DFT results

Zn2Cr3AlSe8 (space group R-3m)
functional: PBEsol
volume: 20 Å³ per atom